Simulation summary

Task: estimate the RPBE result for the W-decorated Σ3(111)/[11̄0] coherent twin GB in fcc-Cu (solute coverage of 1.51 nm⁻²) (remark: the same calculation in r2SCAN missed its lab check; the solute's site lies off the boundary plane).
Answer: segregation energy from its most stable site in bulk Cu (negative if bound) (most stable site) -0.04 eV